First-principles data

LAK on r2SCAN geometries gives an In atom (neighbours O at 2.13, 2.16, 2.16, 2.19, 2.22 and 2.27 Å; nearest metal In at 3.08 Å; 3.82 Å from the defect) at an O vacancy (charge +1; the missing O was bonded to 2 In and 2 Zn; nearest metals Zn at 2.2 Å, In at 2.2 Å, In at 2.3 Å, Zn at 2.5 Å and Zn at 3.5 Å) in amorphous In-Ga-Zn-O (In:Ga:Zn = 2:1:1) (remark: not checked against measurements; a learned potential made the glass; it may ionize in a larger cell; the isotropic part lacks core polarization; this form is never the stable one in HSE06) a Fermi contact term for ¹¹⁵In of 73.0 MHz, a ¹¹⁵In hyperfine interaction along the principal axis of weakest coupling of 73.0 MHz, a principal ¹¹⁵In hyperfine coupling constant of intermediate magnitude of 73.0 MHz and a strongest principal hyperfine coupling to the indium-115 nucleus of 73.0 MHz. LAK on r2SCAN geometries gives an In atom (neighbours O at 2.05, 2.12, 2.14 and 2.32 Å; nearest metal Zn at 3.21 Å; 1.99 Å from the defect) with the most spin in its sphere at an O vacancy (charge +1; the missing O was bonded to 3 In and 1 Zn; nearest metals In at 2.0 Å, In at 2.3 Å, Zn at 2.4 Å, In at 2.4 Å and Zn at 3.2 Å) in amorphous In-Ga-Zn-O (In:Ga:Zn = 4:1:1) (remark: not checked against measurements; a learned potential made the glass; it may ionize in a larger cell; the isotropic part lacks core polarization; this form is never the stable one in HSE06) a Fermi contact term for ¹¹⁵In of 2780 MHz, a ¹¹⁵In hyperfine interaction along the principal axis of weakest coupling of 2696 MHz, a principal ¹¹⁵In hyperfine coupling constant of intermediate magnitude of 2699 MHz and a strongest principal hyperfine coupling to the indium-115 nucleus of 2945 MHz. HSE06 on r2SCAN geometries predicts that an In atom (neighbours O at 2.12, 2.13, 2.15, 2.21 and 2.24 Å; nearest metal Ga at 3.05 Å; 2.33 Å from the defect) at an O vacancy (charge +1; the missing O was bonded to 2 In and 2 Ga; nearest metals Ga at 1.9 Å, In at 2.3 Å, Ga at 2.5 Å, In at 2.8 Å and In at 3.6 Å) in amorphous In-Ga-Zn-O (In:Ga:Zn = 2:3:1) (remark: not checked against measurements; a learned potential made the glass; it may ionize in a larger cell; this method's Ga and In couplings were 30 to 70% too small in two measured radicals; the isotropic part lacks core polarization; this form is never the stable one in HSE06) has a Fermi contact term for ¹¹⁵In of 346 MHz, a ¹¹⁵In hyperfine interaction along the principal axis of weakest coupling of 332 MHz, a principal ¹¹⁵In hyperfine coupling constant of intermediate magnitude of 333 MHz and a strongest principal hyperfine coupling to the indium-115 nucleus of 374 MHz. LAK on r2SCAN geometries gives an In atom (neighbours O at 2.08, 2.08, 2.09, 2.15 and 2.35 Å; nearest metal Zn at 3.10 Å; 4.42 Å from the defect) at an O vacancy (charge +1; the missing O was bonded to 4 In; nearest metals In at 1.9 Å, In at 2.1 Å, In at 2.5 Å, Zn at 2.9 Å and In at 2.9 Å) in In-Zn-O in the amorphous phase (In:Zn at. ratio 1:2) (remark: not checked against measurements; a learned potential made the glass; it may ionize in a larger cell; the isotropic part lacks core polarization; this form is never the stable one in HSE06) a Fermi contact term for ¹¹⁵In of 31.1 MHz, a ¹¹⁵In hyperfine interaction along the principal axis of weakest coupling of 30.4 MHz, a principal ¹¹⁵In hyperfine coupling constant of intermediate magnitude of 30.8 MHz and a strongest principal hyperfine coupling to the indium-115 nucleus of 32.2 MHz. r2SCAN gives an In atom (neighbours O at 2.06, 2.10, 2.13, 2.19 and 2.33 Å; nearest metal Ga at 3.03 Å; 4.63 Å from the defect) at an O vacancy (charge +1; the missing O was bonded to 1 In and 2 Ga; nearest metals Ga at 2.0 Å, In at 2.1 Å, Ga at 2.6 Å, Ga at 2.9 Å and In at 3.6 Å) in In-Ga-O in the amorphous phase (In:Ga at. ratio 2:1) (remark: not checked against measurements; a learned potential made the glass; the structure isn't a minimum in HSE06; it may ionize in a larger cell; this method's Ga and In couplings were 30 to 70% too small in two measured radicals; the isotropic part lacks core polarization; this form is never the stable one in HSE06) a Fermi contact term for ¹¹⁵In of 190 MHz, a ¹¹⁵In hyperfine interaction along the principal axis of weakest coupling of 189 MHz, a principal ¹¹⁵In hyperfine coupling constant of intermediate magnitude of 190 MHz and a strongest principal hyperfine coupling to the indium-115 nucleus of 193 MHz. r2SCAN predicts that an In atom (neighbours O at 2.06, 2.08, 2.10, 2.21 and 2.40 Å; nearest metal Ga at 3.00 Å; 4.39 Å from the defect) at an O vacancy holding one H (charge 0; as H on metal; the missing O was bonded to 2 In and 1 Ga; nearest metals In at 1.9 Å, Ga at 2.0 Å, In at 2.2 Å, Zn at 3.9 Å and Zn at 3.9 Å) in a-InGaZnO₄ (low density, 5.53 g/cc) (remark: not checked against measurements; a learned potential made the glass; this method's Ga and In couplings were 30 to 70% too small in two measured radicals; the isotropic part lacks core polarization; this form is never the stable one in HSE06) has a Fermi contact term for ¹¹⁵In of 104 MHz, a ¹¹⁵In hyperfine interaction along the principal axis of weakest coupling of 103 MHz, a principal ¹¹⁵In hyperfine coupling constant of intermediate magnitude of 104 MHz and a strongest principal hyperfine coupling to the indium-115 nucleus of 105 MHz. r2SCAN gives an In atom (neighbours O at 2.05, 2.11, 2.12, 2.15 and 2.28 Å; nearest metal Ga at 3.01 Å; 2.59 Å from the defect) at an O vacancy (charge +1; the missing O was bonded to 3 In and 1 Ga; nearest metals Ga at 1.9 Å, In at 2.3 Å, In at 2.6 Å, In at 2.6 Å and Ga at 3.2 Å) in amorphous In-Ga-Zn-O (In:Ga:Zn = 1:4:1) (remark: not checked against measurements; a learned potential made the glass; this method's Ga and In couplings were 30 to 70% too small in two measured radicals; the isotropic part lacks core polarization; this form is never the stable one in HSE06) a Fermi contact term for ¹¹⁵In of 139 MHz, a ¹¹⁵In hyperfine interaction along the principal axis of weakest coupling of 135 MHz, a principal ¹¹⁵In hyperfine coupling constant of intermediate magnitude of 137 MHz and a strongest principal hyperfine coupling to the indium-115 nucleus of 146 MHz. LAK on r2SCAN geometries predicts that an In atom (neighbours O at 2.05, 2.10, 2.15, 2.22 and 2.22 Å; nearest metal Ga at 3.15 Å; 4.66 Å from the defect) at an O vacancy (charge +1; the missing O was bonded to 4 In; nearest metals In at 2.1 Å, In at 2.2 Å, In at 2.5 Å, In at 2.6 Å and In at 3.6 Å) in amorphous In-Ga-Zn oxide (In:Ga:Zn = 3:1:1) (remark: not checked against measurements; a learned potential made the glass; the structure isn't a minimum in HSE06; the isotropic part lacks core polarization; this form is never the stable one in HSE06) has a Fermi contact term for ¹¹⁵In of 117 MHz, a ¹¹⁵In hyperfine interaction along the principal axis of weakest coupling of 111 MHz, a principal ¹¹⁵In hyperfine coupling constant of intermediate magnitude of 111 MHz and a strongest principal hyperfine coupling to the indium-115 nucleus of 128 MHz. r2SCAN predicts that the metal with the most spin at an O vacancy holding one H (charge 0; with one electron trapped on metals) in amorphous In-Ga-Zn-O (In:Ga:Zn = 5:1:6) (remark: not checked against measurements; a learned potential made the glass; this method's Ga and In couplings were 30 to 70% too small in two measured radicals; the isotropic part lacks core polarization; such forms are almost never the stable ones; some sites may ionize in a larger cell; some sites aren't minima in HSE06) has an isotropic ¹¹⁵In hyperfine coupling (mean over 4 sites where that is In) of 2973 MHz, an isotropic hyperfine coupling constant (hfcc) of indium-115, minimum for the 4 sites in which that atom is indium of 1744 MHz, a maximum isotropic ¹¹⁵In hyperfine coupling constant among 4 sites where that atom is In of 4655 MHz and a scatter (1σ) of the isotropic ¹¹⁵In hyperfine coupling (over 4 sites where that is In) of 1218 MHz. LAK on r2SCAN geometries gives an In atom (neighbours O at 2.18, 2.19, 2.19, 2.22, 2.23 and 2.23 Å; nearest metal Ga at 3.12 Å; 3.92 Å from the defect) at an O vacancy holding one H (charge 0; as H on metal; the missing O was bonded to 1 In and 2 Ga; nearest metals In at 1.5 Å, Ga at 1.8 Å, Zn at 2.3 Å, Ga at 2.8 Å and Zn at 3.7 Å) in amorphous In-Ga-Zn-O (In:Ga:Zn = 1:2:1) (remark: not checked against measurements; a learned potential made the glass; the isotropic part lacks core polarization; this form is never the stable one in HSE06) a Fermi contact term for ¹¹⁵In of -30.1 MHz, a ¹¹⁵In hyperfine interaction along the principal axis of weakest coupling of -29.6 MHz, a principal ¹¹⁵In hyperfine coupling constant of intermediate magnitude of -29.9 MHz and a strongest principal hyperfine coupling to the indium-115 nucleus of -30.6 MHz. LAK on r2SCAN geometries gives an In atom (neighbours O at 2.08, 2.09, 2.15 and 2.32 Å; nearest metal Zn at 3.01 Å; 2.03 Å from the defect) with the most spin in its sphere at an O vacancy (charge +1; the missing O was bonded to 4 In; nearest metals In at 2.0 Å, In at 2.4 Å, In at 2.6 Å, In at 2.6 Å and Zn at 3.3 Å) in amorphous In-Ga-Zn-O (In:Ga:Zn = 5:1:3) (remark: not checked against measurements; a learned potential made the glass; it may ionize in a larger cell; the isotropic part lacks core polarization) a Fermi contact term for ¹¹⁵In of 3775 MHz, a ¹¹⁵In hyperfine interaction along the principal axis of weakest coupling of 3691 MHz, a principal ¹¹⁵In hyperfine coupling constant of intermediate magnitude of 3694 MHz and a strongest principal hyperfine coupling to the indium-115 nucleus of 3941 MHz. HSE06 on r2SCAN geometries predicts that an In atom (neighbours O at 2.16, 2.19, 2.21, 2.21, 2.25 and 2.31 Å; nearest metal Zn at 3.04 Å; 4.95 Å from the defect) at an O vacancy holding one H (charge 0; as H on metal; the missing O was bonded to 1 In and 3 Zn; nearest metals Zn at 1.7 Å, In at 1.9 Å, Zn at 2.1 Å, Zn at 2.6 Å and Zn at 3.5 Å) in amorphous In-Ga-Zn-O (In:Ga:Zn = 1:1:2) (remark: not checked against measurements; a learned potential made the glass; it may ionize in a larger cell; this method's Ga and In couplings were 30 to 70% too small in two measured radicals; the isotropic part lacks core polarization; this form is never the stable one in HSE06) has a Fermi contact term for ¹¹⁵In of 147 MHz, a ¹¹⁵In hyperfine interaction along the principal axis of weakest coupling of 144 MHz, a principal ¹¹⁵In hyperfine coupling constant of intermediate magnitude of 144 MHz and a strongest principal hyperfine coupling to the indium-115 nucleus of 154 MHz. LAK on r2SCAN geometries gives an In atom (neighbours O at 2.06, 2.06, 2.20, 2.23 and 2.28 Å; nearest metal Zn at 2.98 Å; 7.25 Å from the defect) at an O vacancy holding one H (charge 0; as H on metal; the missing O was bonded to 2 In and 2 Zn; nearest metals Zn at 1.9 Å, In at 2.1 Å, In at 2.3 Å, Zn at 2.4 Å and Ga at 2.7 Å) in amorphous In-Ga-Zn-O (In:Ga:Zn = 2:1:2) (remark: not checked against measurements; a learned potential made the glass; it may ionize in a larger cell; the isotropic part lacks core polarization; this form is never the stable one in HSE06) a Fermi contact term for ¹¹⁵In of 74.8 MHz, a ¹¹⁵In hyperfine interaction along the principal axis of weakest coupling of 73.0 MHz, a principal ¹¹⁵In hyperfine coupling constant of intermediate magnitude of 73.2 MHz and a strongest principal hyperfine coupling to the indium-115 nucleus of 78.2 MHz. LAK on r2SCAN geometries gives an In atom (neighbours O at 2.06, 2.09, 2.15, 2.15 and 2.20 Å; nearest metal Zn at 2.97 Å; 5.11 Å from the defect) at an O vacancy holding one H (charge 0; as H on metal; the missing O was bonded to 1 In, 2 Ga and 1 Zn; nearest metals Ga at 1.7 Å, Ga at 1.9 Å, Zn at 1.9 Å, In at 2.6 Å and Ga at 3.2 Å) in amorphous In-Ga-Zn-O (In:Ga:Zn = 1:3:6) (remark: not checked against measurements; a learned potential made the glass; the isotropic part lacks core polarization; this form is never the stable one in HSE06) a Fermi contact term for ¹¹⁵In of 67.1 MHz, a ¹¹⁵In hyperfine interaction along the principal axis of weakest coupling of 64.1 MHz, a principal ¹¹⁵In hyperfine coupling constant of intermediate magnitude of 64.6 MHz and a strongest principal hyperfine coupling to the indium-115 nucleus of 72.7 MHz. r2SCAN gives an In atom (neighbours O at 2.04, 2.11, 2.12, 2.27 and 2.40 Å; nearest metal Zn at 3.27 Å; 5.8 Å from the defect) at an O vacancy (charge +1; the missing O was bonded to 1 In and 3 Zn; nearest metals In at 1.8 Å, Zn at 1.9 Å, Zn at 2.2 Å, Zn at 2.6 Å and Zn at 3.3 Å) in In-Zn-O in the amorphous phase (In:Zn at. ratio 1:1) (remark: not checked against measurements; a learned potential made the glass; it may ionize in a larger cell; this method's Ga and In couplings were 30 to 70% too small in two measured radicals; the isotropic part lacks core polarization; this form is never the stable one in HSE06) a Fermi contact term for ¹¹⁵In of 67.5 MHz, a ¹¹⁵In hyperfine interaction along the principal axis of weakest coupling of 66.7 MHz, a principal ¹¹⁵In hyperfine coupling constant of intermediate magnitude of 66.7 MHz and a strongest principal hyperfine coupling to the indium-115 nucleus of 69.0 MHz. r2SCAN gives an In atom (neighbours O at 2.13, 2.14, 2.14, 2.15, 2.21 and 2.42 Å; nearest metal Ga at 2.93 Å; 4.98 Å from the defect) at an O vacancy (charge +1; the missing O was bonded to 1 In and 2 Ga; nearest metals Ga at 1.7 Å, In at 1.9 Å, Ga at 2.5 Å, Ga at 3.3 Å and In at 3.4 Å) in In-Ga-O in the amorphous phase (In:Ga at. ratio 1:1) (remark: not checked against measurements; a learned potential made the glass; this method's Ga and In couplings were 30 to 70% too small in two measured radicals; the isotropic part lacks core polarization; this form is never the stable one in HSE06) a Fermi contact term for ¹¹⁵In of 56.0 MHz, a ¹¹⁵In hyperfine interaction along the principal axis of weakest coupling of 54.0 MHz, a principal ¹¹⁵In hyperfine coupling constant of intermediate magnitude of 54.3 MHz and a strongest principal hyperfine coupling to the indium-115 nucleus of 59.7 MHz.